{"formula": "RuRhGa2", "sg": "P4/mmm", "xc": "BEEF-vdW", "computed band gap [eV]": 0.00}
{"formula": "cadmium(II) sulfide", "sg": "P3_221, No. 154", "xc": "GW (G₀W₀@r²SCAN)", "computed band gap [eV]": 1.83, "measured": "CdS (wurtzite, P63mc): band gap 2.5 eV (bulk)"}